Computed values

HSE06 on r2SCAN+rVV10 geometries predicts that antipolar orthorhombic HfO2 (Pbca) with 12.5% of the cations replaced by Sc and 6.25% of the anions by F (no applied stress, one SQS realization with cell contents Hf28Sc4O60F4) (remark: not checked against measurements) has a highest filled level relative to the polar Pca21 phase's (aligned at the anions) of -0.10 eV and a lowest empty level relative to the polar Pca21 phase's (aligned at the anions) of -0.15 eV.

r2SCAN predicts that O on P's site next to Zn on Ga's site in zinc-blende GaP (F-43m) (charge 0, C3v symmetry, local vibrational mode: the highest of 2, 2-fold degenerate) (remark: may lie within the host's longitudinal optical band) has a harmonic wavenumber of 419 cm-1, a harmonic wavenumber (64-site cell, one k-point) of 419 cm-1 and a harmonic wavenumber (¹⁸O in place of ¹⁶O at the defect's O) of 403 cm-1.

r2SCAN gives W on Ga's site with added H near the interface of amorphous HfO2 on amorphous InGa3Zn2O8 (4.0 Å into the amorphous InGa3Zn2O8 from interface 1) (remark: one site in one model; includes a wider rearrangement of the stack; not checked against measurements) a binding energy (positive if bound) relative to a free H atom (Fermi level at the VBM of amorphous InGa3Zn2O8) of 5.15 eV, a binding energy (positive if bound) relative to a free H atom (Fermi level at mid-gap of amorphous InGa3Zn2O8) of 4.30 eV and a binding energy (positive if bound) relative to a free H atom (Fermi level at the CBM of amorphous InGa3Zn2O8) of 3.44 eV.

HSE06-D3(BJ)//r2SCAN+rVV10 predicts that the ligand transfer O* + MoF6 → O-MoF5* + F*, which hands F to a top Al atom (originally bonded to 3 O) on clean α-Al2O3(0001) (1.37 nm² surface cell) (remark: not checked against measurements; other bonds change too) has a reaction energy (from the separated reactants to the product) of -4.28 eV.

ωB97M-V/SMD//B3LYP-D4 predicts that the third transition state in the aqueous cleavage of the Si-N bond of Si(NH2)2(OH)-NHSiH3 (a cluster model of silicon nitride) by HF with H3PO4 (3 further explicit waters, etchant at 1 mol/L, its parts already together, associative path; at this point: 2 H transfers) has a Si-N Wiberg bond order (bond to the leaving group) of 0.60, an intrinsic atomic orbital charge on the central Si of 1.80 e and an intrinsic atomic orbital charge on the leaving N of -1.15 e.

scalar-relativistic MP2 gives a pair of neutral He and N atoms in vacuum (lowest state found, E(AB) − E(A) − E(B)) (remark: not checked against measurements) an interaction energy (1.2 Å apart) of 3.971 eV, an interaction energy (1.3 Å apart) of 3.455 eV, an interaction energy (1.4 Å apart) of 2.458 eV, an interaction energy (1.5 Å apart) of 1.734 eV, an interaction energy (1.6 Å apart) of 1.213 eV and an interaction energy (1.8 Å apart) of 0.580 eV.

CCSD(T)//ωB97X-D3(BJ) predicts that the gas-phase ion-pair formation e⁻ + Al(allyl)2 → Al(allyl)⁺ (rearranged) + allyl⁻ + e⁻ (remark: not checked against measurements) has a thermochemical threshold energy at 0 K of 8.37 eV.

r2SCAN+rVV10 gives tetragonal (P42/nmc) Hf0.5Zr0.5O2 with Ge on 6.25% of the cation sites (stress-free, one quasi-random Hf15Zr15Ge2O64 cell) a volume per cation site of 33.21 Å³.